PBEsol on rescaled r²SCAN geometries gives the F-O complex (off-center substitutional F at the Ru site, interstitial O) in cubic RuAl (ruthenium aluminide) [#221] (CsCl type structure, 108-site supercell) (remark: not checked against measurements; may include binding to the vacancy beside F) a maximum binding energy among the configurations examined (attraction positive) of 1.178 eV.
r²SCAN on r²SCAN+rVV10 geometries gives a free-standing (110) film of 12 cation layers cut from rock salt (Fm-3m) GaN (bare) (remark: not checked against measurements; the film's outer layers changed phase; it may have no barrier to the lower form; only metastable) a surface excess energy per unit area relative to the parent crystal, averaged over both sides of 1.466 J/m^2.
r²SCAN+rVV10 gives the band of the bend of CH bonded to two C and Ru (mixed with the C-C stretch of CH2 bonded to two C; the 7th highest in wavenumber of 7 such; 3 modes per cell) at the reacting site after the step Ru(chd)(CO)3 → Ru(chd)(CO)2* + CO (chd = 1,3-cyclohexadiene) on β-Si3N4(0001) with 6.0 NH2 and 6.0 NH per nm² (1.5 nm² cell) (remark: such values missed their lab check in r2SCAN+rVV10; the product may have lower forms) a lowest harmonic frequency in the band of 821 cm^-1 and an upper end of the band's harmonic frequency range of 865 cm^-1.
PBEsol ΔSCF on r²SCAN+rVV10 geometries predicts that a C atom (in C4H10AlO; bonded to H, O and 2 C) of the adsorbed product of the step O-H* + AlMe2(OiPr) → O-AlMe(OiPr)* + CH4 on hydroxylated w-ZnO(101̄0), 3.0 OH_t + 3.0 OH_b + 3.0 H₂O per nm² (coverage 0.75 per nm²) (remark: not checked against measurements; the product may have lower forms) has a C 1s BE shift from gas-phase DMAI (reference atom: C bonded to H, O and 2 C) of -1.05 eV.
HSE06 gives the Hᵢ–Sc_Hf pair in orthorhombic HfO₂ (hafnia) [#29] (in its lowest form at each charge) (remark: not checked against measurements) a thermodynamic transition level ε(0/-2) relative to the valence band maximum at a hydrostatic volumetric strain of -1.5% of 4.321 eV, a thermodynamic transition level ε(0/-2) relative to the valence band maximum at a hydrostatic volumetric strain of +1.5% of 4.262 eV, a (0/-2) charge transition level above the VBM at -2% biaxial strain in the (001) plane of 4.265 eV, a (0/-2) charge transition level above the VBM at +2% biaxial strain in the (001) plane of 4.273 eV, a (0/-2) charge transition level above the VBM at -1% strain under uniaxial stress along [100] of 4.259 eV and a (0/-2) charge transition level above the VBM at +1% strain under uniaxial stress along [100] of 4.315 eV.
PBEsol ΔSCF on r²SCAN+rVV10 geometries predicts that a Cl atom (bonded to Ti, and to Zr of the surface; one of 3 alike) of intact adsorbed TiCl4 on clean monoclinic ZrO₂(1̄11) slab (coverage 0.75 per nm²) (remark: its lab check passed, but had no case like this) has a BE(Cl 2p3/2) relative to E_vac of the surface prior to adsorption (single-line experimental calibration) of 204.05 eV.
transition-state theory on r²SCAN+rVV10 gives an isolated Al adatom on Ru(0001) under 1.5% biaxial compressive strain (remark: not checked against measurements; the program warned about an electronic state) a per-path rate constant for hopping in the lowest-barrier direction at 25 °C of 5e+09 s⁻¹, a per-path rate constant for hopping in the lowest-barrier direction at 100 °C of 1.9e+10 s⁻¹ and a per-path rate constant for hopping in the lowest-barrier direction at 250 °C of 8.5e+10 s⁻¹.
r²SCAN+rVV10 gives a shorted FeCAP made of (001)-oriented Pca21 ZrO₂ and Mo(110) electrodes (8 cation planes thick, bcc Mo strained to fit the film, abrupt single-domain model, polarization counted from cubic fluorite, with 1/2 F added for each outermost cation at its top interface, polarized away from the top interface, at the interface that the polarization points toward) (remark: not checked against measurements; the film reconstructed here) an interlayer spacing between the last cation layer of the film and the first electrode layer of 2.55 Å, a first-layer buckling of the electrode of 0.40 Å, an areal Bader charge density of the nearer half of the electrode of 0.56 e/nm², an avg. Bader charge, outermost film O of -1.26 e and a largest outward offset of the film's O from its terminal cation layer of 1.25 Å.
transition-state theory on PBE0-D3(BJ) on r²SCAN+rVV10 geometries gives one triplet O2 molecule in Sc₂O₃ (amorphous) (remark: not checked against measurements; a learned potential made the glass; the search can miss sites where the gas takes an electron or reacts; for the intact gas, which may also react with the glass; may be too low, as a cell with no path isn't counted; uncertain by an order of magnitude or more; a real film may be far more permeable; in some cells what the saddle joins is unconfirmed, or the gas is partly an ion, which semilocal DFT favours, or some of the gas's spin passes to the glass, or a lower path may be missing, or the top is approximate, as no saddle converged, or one of the path's saddles is unconfirmed, so the barrier may be too low) a log₁₀[P/(mol m⁻¹ s⁻¹ Pa⁻¹)] for the dilute gas at 25 °C, 4-cell median of -92.3, a log₁₀[P/(mol m⁻¹ s⁻¹ Pa⁻¹)] for the dilute gas at 200 °C, 4-cell median of -64.2 and a log₁₀[P/(mol m⁻¹ s⁻¹ Pa⁻¹)] for the dilute gas at 400 °C, 4-cell median of -49.8.
rev-vdW-DF2 predicts that TiBr₄ adsorbed on Al-terminated γ-TiAl(110) precovered with 7.3 Br per nm² (1.37 nm² cell) (remark: this method missed its lab check on clean surfaces; the surface itself rearranges; an adsorbed state may be short-lived; the layer has a lower arrangement that the search missed; may include a further rebuilding of the surface; it binds differently on the clean surface) has an adsorption energy relative to that on the clean surface (positive = destabilized) of 1.82 eV.
HISS gives N_O with added H near the a-SiO₂/a-InGaZnO₄ interface (3.0 Å into the amorphous InGaZnO4 from interface 1) (remark: one site in one model; includes a wider rearrangement of the stack; an unsure charge correction; its depth differs with its charge; the passivant doesn't stay bonded at the defect; not checked against measurements) an energy gain on capture of a free H atom (positive if bound) without change of the charge state +3 of 2.85 eV.
B2GP-PLYP-D3(BJ)//ωB97X-D3(BJ) gives the gas-phase dissociative electron attachment e⁻ + LaCl3(NMe3) → LaCl2(NMe3)⁻ + Cl (remark: not checked against measurements; a ground state's spin is unsure) a thermochemical threshold at 0 K of 5.15 eV.
RPBE predicts that a single Ge adatom on Mo(100) (remark: the same calculation in r2SCAN+rVV10 missed its lab check on barriers) has a lowest-barrier direction's hop activation energy of 1.500 eV and an Ea for exchange with a surface atom of 1.762 eV.
r²SCAN gives P on O's site in beta-Ga2O3 [C2/m] (on the O site with 3 Ga neighbours at a mean 1.91 Å, net spin 1 μB at charge +2 and 0 μB at charge +1, in a metastable form at charge +1) (remark: one charge is never the lowest (negative U); such values missed their lab check) a Franck–Condon energy EFC in final charge state +2, from the ground-state geometry of initial charge state +1 of 1.03 eV, a HR factor, q = +2, starting at the q = +1 geometry of 30, a ħω_eff, charge state q = +2, along the +2/+1 configuration coordinate of 28 meV, a Franck–Condon energy EFC in final charge state +1, from the ground-state geometry of initial charge state +2 of 1.10 eV, a HR factor, q = +1, starting at the q = +2 geometry of 30 and a ħω_eff, charge state q = +1, along the +2/+1 configuration coordinate of 30 meV.
HSE06 on r²SCAN geometries predicts that a Ga atom (bonded to 5 O; to 4 O without the defect; 2.79 Å from the defect) at interstitial H (charge -1; as a hydroxyl; nearest metals Ga at 2.4 Å, Ga at 2.6 Å, Ga at 2.7 Å, Ga at 2.7 Å and Ga at 2.8 Å) in amorphous In-Ga oxide (In:Ga = 1:5) (remark: such values missed their lab check; a learned potential made the glass; metals trap two of the electrons, and in HSE06 such forms are almost never as stable as charge +1) has a nuclear quadrupole coupling constant C_Q of ⁷¹Ga of -20.1 MHz.
PBEsol predicts that the band of the rock of CH3 bonded to Si (the 2nd highest in wavenumber of 3 such; 2 modes per cell) at the reacting site before the step O-SiMe3* + Al2Me6 → O-Al2Me5* + SiMe4 (earlier: SiMe3(NMe2) binds at O-H and loses NMe2 as HNMe2) on hydroxylated α-Al2O3(0001), with 15.3 bridging OH per nm² (1.4 nm² cell) (remark: not checked against measurements; rough, from few k-points) has a per-cell infrared absorption intensity summed over x and y in the surface plane of 430 km/mol.